Computed values

[r²SCAN] Al2Co2FeIrMn2 (space group P-4m2): formation energy from the elements = -0.37 eV/atom
[r2SCAN+rVV10] calcium lanthanum selenide Ca3LaSe4 (space group I4/mmm): formation energy from the elements = -2.27 eV/atom
[r²SCAN] yttrium palladium antimonide Y2Pd6Sb3 (space group P-62m): formation energy from the elements = -0.72 eV/atom
[r²SCAN] lutetium thorium sulfide LuThS2 (space group R-3m): formation energy from the elements = -2.06 eV/atom